Computed values

compound; space group; system; measured; method; remark; result
NiO4Pt; C2/m; sheet, 1L nanosheet; -; vdW-DF-C09; doubtful: it includes the strain energy of another functional's geometry; formation energy -0.67 eV atom⁻¹
rutile molybdenum dioxide (001); P42/mnm; 8.0 Å slab; MoO2 (P21/c): work function = 5.9 eV (photoemission spectroscopy); GGA-PBEsol; -; vacuum work function 4.11 eV